Computed values

formula, symmetry, system, functional, remark, surface energy [J/m2]
orthorhombic BCr, Cmcm, "(001) surface plane, 14.5 Å film", PET-OMat-S (machine-learned potential), -, 3.9
orthorhombic CoNiSi2, Pmm2, "(110) surface plane, 6.6 Å film", DFT-LDA, doubtful: it includes the strain energy of another functional's geometry, 1.7